(010) Cu₂I₃ surface in No. 9, film 18.4 angstroms in thickness by r2SCAN meta-GGA -> specific surface energy 0.15 J/m2
NaO2Cl in C2/c, (100) surface, 8.7 Å film by HSE12 (remark: doubtful: it includes the strain energy of another functional's geometry) -> specific surface energy 0.16 J/m2